Simulation summary

crystal; case; theory; remark; FM slab spin moment difference, coated minus uncoated [μB per molecule]
(0001) face of bare cobalt; ordered monolayer of the phosphonic acid C4H11O3P (R-PO(OH)2 → RPO3* + H2, R = butyl), grafting density 4.76 molecules/nm², 1 per simulation cell; BEEF-vdW on rev-vdW-DF2 geometries; "not checked against measurements; uncertain by about 0.2 μB"; 0.6